r2SCAN meta-GGA predicts that a (114)-oriented Co4Mn3Si surface [No. 139] has a surface energy of 2.43 J/m2.

r2SCAN meta-GGA gives the (110) surface of ThPtSi [I41md] a surface energy of 1.46 J/m2.

r2SCAN meta-GGA gives a (102)-oriented Ag2CuS4Sb surface [No. 121] a surface energy of 0.33 J/m2.

r2SCAN meta-GGA predicts that the (11-21) surface of Sc3HfOs8 [P3m1] has a surface energy of 2.86 J/m2.